Computed values

Formula  Symmetry  System  Method  Remark  Relative change in volume ΔV/V_0 [%]
Hf4MnFe3  P4/mmm, #123  at 4 GPa  DFT-r2SCAN  -  -2.201
NbRu5CoAl5  I-4m2, #119  at 6 GPa  DFT-r2SCAN  -  -2.523
Au2Pb5  R-3m, #166  at 0.5 GPa  DFT-r2SCAN  -  -0.944
MgAuP  P6_3/mmc, #194  at 4 GPa  DFT-r2SCAN  -  -4.561
Ga7AlTe3Se5  P3m1, #156  at 2 GPa  HSE06+D3  -  -6.969
infinite-layer SrCuO2  P4/mmm, #123  at 4 GPa  DFT-r2SCAN  -  -3.120
Ru3CuGa4  R-3m, #166  at 8 GPa  DFT-r2SCAN  -  -3.615
C6H13ClN2  Cmc21  at 1 GPa  r2SCAN+D3(BJ)  -  -6.267
HfTaV2O6  R3, #146  at 20 GPa  DFT-r2SCAN  -  -8.382
CO2  P4_2/mnm, #136  at 4 GPa  HSE06+D3  -  -21.78
HfZrTi6Mn4  I4/mmm  at 5 GPa  DFT-r2SCAN  -  -3.325
Cd3Zn2Se3Te2  R3m, #160  at 2 GPa  DFT-r2SCAN  -  -2.805
SmNiRuGe2  I-4m2, #119  at 4.5 GPa  DFT-PBEsol  -  -3.469
PtAu2AgIn2  R3m, #160  at 6 GPa  DFT-r2SCAN  -  -5.228
Sr4Zn8SnGeSi6  I-42m, #121  at 5 GPa  DFT-r2SCAN  -  -6.222
NiAs-type BaO  P6_3/mmc, #194  at 16 GPa  DFT-HSE06  -  -14.31
NiCu  P3m1  at 8 GPa  DFT-PBEsol  -  -3.698
HgPbSSe  P2/m, #10  at 1.5 GPa  DFT-PBEsol  doubtful: the reference from which the result counts may be unsound  -29.52
Mo2V2C3  R3m, #160  at 8 GPa  DFT-r2SCAN  -  -2.550
Fr4K2ICl5  P-3m1, #164  at 6 GPa  DFT-HSE06  -  -22.78
Sn9Si7  P3m1, #156  at 6 GPa  DFT-r2SCAN  -  -8.410
Ru2PtAl3  P4/mmm, #123  at 5 GPa  DFT-r2SCAN  -  -2.163
BaLuP2O8  P-3m1, #164  at 2 GPa  DFT-r2SCAN  -  -2.791
Mn2Rh5Cu  I4/mmm, #139  at 4 GPa  DFT-PBEsol  not the ground state  -1.691